Computed values

The (131) surface of monoclinic Ti$_{6}$C$_{5}$ (No. 12) was studied in r²SCAN, where its specific surface energy equals 1.99 J/m^2.

Within r²SCAN, the (111) surface of cubic Sr$_{6}$Sn$_{2}$NH (No. 225) is found to have a specific surface energy of 0.65 J/m^2.

The (111) surface of PdCu3Al8 (Pm-3m) was studied in r²SCAN, where its specific surface energy equals 1.39 J/m^2.

The (101) surface of Pd5GaAs (P4/mmm) was studied in r²SCAN, where its specific surface energy equals 1.33 J/m^2.